First-principles data

When the reaction (Cp)* → cyclo[CCHCHCHCH]* + H* on Mo(111) is calculated with rev-vdW-DF2 (remark: this method missed its lab check), the activation barrier from the adsorbed reactant is 0.94 eV.

We ran HSE06 (partly with r2SCAN force constants) + T-matrix on a Ta atom occupying a Zn lattice site in rhombohedral indium gallium zinc oxide in R3m, #160 (ordered model, charge +3) (remark: not checked against measurements; the defect's scattering is probably a little low; a weak resonance can come from the cell's size; the real, disordered material conducts heat much less well) and found that its resonant phonon-scattering frequency is 1.9 THz.

We ran optB86b-vdW on r2SCAN geometries on Cu migration by the vacancy mechanism in Ti2N in P42/mnm (on Ti's site, paired with a vacancy of Ti) (remark: not checked against measurements; activation energies built on it missed their lab check) and found that its migration barrier (in all three dimensions) is 2.21 eV and its top of the highest hop in which the guest moves (above the lowest guest-vacancy pair) is 0.56 eV.

We ran one-shot HSE06 on r2SCAN+rVV10 orbitals and geometries on an m-ZrO2 (111) slab in vacuum (P21/c, 6 cation layers) (bare) (remark: not checked against measurements) and found that its surface energy (mean of both faces) is 1.24 J/m2 and its energy relative to the bulk monoclinic (P21/c) phase is 319.7 meV per cation.

We ran rev-vdW-DF2//r2SCAN+rVV10 on benzene adsorbed on bare Si(100), with buckled dimers (p(2×2)) (coverage 0.85 per nm², intact) (remark: the same calculation in r2SCAN+rVV10 missed its lab check) and found that its adsorption energy (negative if bound) is -1.48 eV.

When the gas-phase reaction e + InFCl → InF + Cl⁺ + 2e is calculated with ωB97M-V//ωB97X-D3(BJ) (remark: not checked against measurements), the thermochemical threshold energy at 0 K is 14.72 eV.

We ran HSE06-D3//r2SCAN+rVV10 on BuSH adsorbed on bare anatase TiO2(101) (coverage 0.86 per nm², intact) (remark: not checked against measurements) and found that its adsorption energy (negative if bound) is -1.32 eV.

When BHOH(ads) → BH(ads) + OH(ads) on Ru(0001) is calculated with harmonic transition-state theory on rev-vdW-DF2 (remark: this method missed its lab check on barriers), the log10 of the backward rate constant in s⁻¹ (300 °C, per site at unit coverages) is 5.8.

When the reaction O-H* + Ru(EtCp)2 → O-Ru(EtCp)* + EtCpH (Ru(EtCp)2 = bis(ethylcyclopentadienyl)ruthenium) at a full inhibitor layer of benzotriazole (bound by benzotriazole + OH* → C6H4N3* + H2O; 2.1 per nm²) on a-SiO2 slab with 4.1 surface OH per nm² (1.45 nm² cell) is calculated with ωB97M-V//r2SCAN+rVV10 (remark: not checked against measurements; one patch of a glass that a learned potential made; the separated products may be too high; the slab has a lower form), the reaction energy (from the separated reactants to the separated products) is 1.91 eV.

We ran DFT-HSE06 on a C atom occupying an As lattice site in cubic aluminum arsenide (charge -1) and found that its distance from C to Al (the 4 nearest Al) is 2.03 Å and its stretching force constant between C and Al (the 4 nearest Al) is 6.6 eV/Å².

When an isolated pair of neutral P and Y atoms (lowest electronic state found, relative to the separate atoms) is calculated with scalar-relativistic Hartree-Fock (remark: not checked against measurements), the interaction energy (0.5 Å apart) is 1162.0 eV, the interaction energy (0.6 Å apart) is 657.0 eV, the interaction energy (0.7 Å apart) is 407.4 eV, the interaction energy (0.8 Å apart) is 270.2 eV, the interaction energy (0.9 Å apart) is 181.9 eV and the interaction energy (1 Å apart) is 121.7 eV.

When nitrogen substituting for oxygen in amorphous indium gallium zinc oxide (In:Ga:Zn = 3:1:1) (at an O site originally bonded to Zn at 1.91 Å, In at 2.02 Å, In at 2.03 Å) is calculated with HISS (remark: a learned potential made the glass; not checked against measurements, and a related check on crystals missed; a single hole may be bound too weakly; one site in one model), the effective correlation energy U is -0.01 eV.

When an O vacancy with added H and F near the interface of amorphous Al2O3 on amorphous InGaZnO4 (0.2 Å into the amorphous InGaZnO4 from interface 1) is calculated with HISS (remark: one site in one model; shallow levels aren't counted), the stable charge across the gap of amorphous InGaZnO4 is 2 e.

We ran PBE0-D3(BJ)//ωB97X-D3(BJ) on the gas-phase ion-pair formation e⁻ + InMe2(SiCl3) → InMe(SiCl3)⁺ + CH3⁻ + e⁻ (remark: not checked against measurements) and found that its thermochemical threshold energy at 0 K is 8.97 eV.

When the reaction Al(CH3CH(CH2)CH3)2(Cp)* → Al(CH3CH(CH2)CH3)(Cp)* + CH3CH(CH2)CH3* on Al-terminated Al3Ti(110) is calculated with harmonic transition-state theory on RPBE//rev-vdW-DF2 (remark: the path may rise further; only an estimate, as no saddle converged; the reactant is unbound in this method, so this means little), the log10 of the forward rate constant in s⁻¹ (200 °C) is 2.3, the log10 of the forward rate constant in s⁻¹ (300 °C) is 4.1 and the log10 of the forward rate constant in s⁻¹ (400 °C) is 5.4.

When hexagonal YAuGe in P6_3mc, #186 (r2SCAN structure) is calculated with r2SCAN + Boltzmann transport with a constant mean free path (remark: not checked against measurements), the transverse orbital magnetoresistance Δρ/ρ (averaged over three axes, with field times mean free path at 100 T nm) is 3.1 %, the transverse orbital magnetoresistance Δρ/ρ (averaged over three axes, with field times mean free path at 1000 T nm) is 120 %, the longitudinal orbital magnetoresistance Δρ/ρ (averaged over three axes, with field times mean free path at 100 T nm) is 0.51 % and the longitudinal orbital magnetoresistance Δρ/ρ (averaged over three axes, with field times mean free path at 1000 T nm) is 8.0 %.